Calculated properties

formula & functional & remark & log10 of the pseudo-first-order rate constant in s⁻¹ at 100 Pa of co-reactant and 200 °C & log10 of the pseudo-first-order rate constant in s⁻¹ at 100 Pa of co-reactant and 300 °C & log10 of the pseudo-first-order rate constant in s⁻¹ at 100 Pa of co-reactant and 400 °C \\
\hline
gas-phase reaction Sn(iPr)(NMe2)3 + H2O → Sn(iPr)(NMe2)2(OH) + HNMe2 & transition-state theory on PBE0-D3(BJ) & not checked against measurements; the reactants first form a complex; the barrier from the reactants' complex may be much higher & 2.3 & 2.3 & 2.4 \\
gas-phase reaction Mo(OEt)6 + NH3 → Mo(NH2)(OEt)5 + EtOH & transition-state theory on ωB97M-V//PBE0-D3(BJ) & not checked against measurements; the barrier from the reactants' complex may be much higher & -9.4 & -7.4 & -6.1 \\
gas-phase reaction Si(NEtMe)4 + HF → SiF(NEtMe)3 + HNEtMe & transition-state theory on PBE0-D3(BJ) & not checked against measurements; the barrier from the reactants' complex may be much higher & -2.7 & -2.0 & -1.4 \\
the gas-phase reaction SnF4 + H2S → SnF3(SH) + HF & transition-state theory on ωB97M-V//PBE0-D3(BJ) & not checked against measurements; the barrier from the reactants' complex may be much higher & 1.5 & 1.7 & 1.9 \\